DFT results

## ordered HfSe0.75S0.25Te (Cm, #8)
PET-MAD-S 1.6 (machine-learned potential) results
remark: doubtful: it includes the strain energy of another functional's geometry
enthalpy of mixing ΔH_mix from the P2/m end members HfSTe and HfSeTe: 0.877 meV/atom

## ScIn2S4 (Imma, #74)
r²SCAN+D3(BJ)-ATM results
DOS near EF (about ±0.4 eV): 0.400 states/eV per atom